DFT results

* initially bare GaAs(110), after adsorbing 6.7 HF per nm², removal of one surface atom as GaF3(g), 1.35 nm² cell: RPBE//r2SCAN+rVV10 (remark: not checked against measurements; an upper bound) removal energy (at the easiest site found, with any ligands taken from the surface) 1.79 eV
* Cu(111) slab, initially bare, with F surface coverage of 13.7 atoms per square nanometre, removal of one surface atom as Cu(g), 0.66 nm^2 surface supercell: r2SCAN+rVV10 (remark: not checked against measurements; a rebuilt layer, which a real surface needn't reach; an upper bound) removal energy (at the easiest site found, with any ligands taken from the surface) 4.48 eV
* (0001)-oriented β-phase Si3N4 with surface densities of 6.0 F/nm² and 6.0 NH/nm², onto which 0.7 HF/nm² have then adsorbed, removal of one surface atom as NH3(g), 1.50 nm^2 surface supercell: RPBE//r2SCAN+rVV10 (remark: not checked against measurements; an upper bound) removal energy (at the easiest site found, with any ligands taken from the surface) 5.64 eV
* initially bare TiN(100) after substitution of 8.4 N/nm² by O, removal of one surface atom as NO(g), 0.71 nm^2 surface supercell: RPBE//r2SCAN+rVV10 (remark: not checked against measurements; an upper bound) removal energy (at the easiest site found, with any ligands taken from the surface) 7.89 eV
* TiO2(110) (rutile, initially clean) + 3.5 HBr(ads) per nm², removal of one surface atom as TiBr4(g), 1.15 nm^2 surface supercell: RPBE//r2SCAN+rVV10 (remark: not checked against measurements; an upper bound; sensitive to the slab's thickness) removal energy (at the easiest site found, with any ligands taken from the surface) 1.18 eV
* restructured amorphous InGaZnO4 bearing OH groups, of which 3.4 per nm² have been replaced with fluorine, removal of one surface atom as GaF3(g), 1.16 nm^2 surface supercell: RPBE//r2SCAN+rVV10 (remark: not checked against measurements; an upper bound; one patch of a glass that a learned potential made) removal energy (at the easiest site found, with any ligands taken from the surface) 4.38 eV
* initially bare RuAl(110), after adsorbing 12.0 F per nm², removal of one surface atom as AlF3(g), 1.00 nm² cell: rev-vdW-DF2//r2SCAN+rVV10 (remark: not checked against measurements; a rebuilt layer, which a real surface needn't reach; an upper bound; r2SCAN+rVV10's magnetism here may be an artefact) removal energy (at the easiest site found, with any ligands taken from the surface) 3.16 eV
* initially bare m-ZrO2(-111) after substitution of 3.0 O/nm² by 2 F per O removed, removal of one surface atom as ZrF4(g), 1.33 nm^2 surface supercell: HSE06//r2SCAN+rVV10 (remark: not checked against measurements; an upper bound) removal energy (at the easiest site found, with any ligands taken from the surface) 5.03 eV
* amorphous HfO2 with 2.5 HBr nm⁻² adsorbed on the clean surface, removal of one surface atom as H2O(g), 1.20 nm^2 surface supercell: RPBE//r2SCAN+rVV10 (remark: not checked against measurements; a rebuilt layer, which a real surface needn't reach; an upper bound; one patch of a glass that a learned potential made) removal energy (at the easiest site found, with any ligands taken from the surface) 0.73 eV
* wurtzite ZnO(0001) hydroxylated with 5.6 bridging OH per nm², after adsorption of 1.8 HF per nm², removal of one surface atom as H2O(g), 1.08 nm^2 surface supercell: HSE06//r2SCAN+rVV10 (remark: not checked against measurements; a rebuilt layer, which a real surface needn't reach; an upper bound; the polar slab has an unscreened field) removal energy (at the easiest site found, with any ligands taken from the surface) 1.07 eV
* F-substituted monolayer MoS2 with 11.5 S atoms per nm² replaced, removal of one surface atom as MoF6(g), 1.40 nm^2 surface supercell: rev-vdW-DF2//r2SCAN+rVV10 (remark: not checked against measurements; an upper bound) removal energy (at the easiest site found, with any ligands taken from the surface) 11.23 eV
* originally adsorbate-free Si(111) in the (2×2) adatom/rest-atom reconstruction, with 5.2 H nm⁻² added by adsorption, removal of one surface atom as SiH2(g), 1.53 nm^2 surface supercell: RPBE//r2SCAN+rVV10 (remark: not checked against measurements; a rebuilt layer, which a real surface needn't reach; an upper bound) removal energy (at the easiest site found, with any ligands taken from the surface) 4.57 eV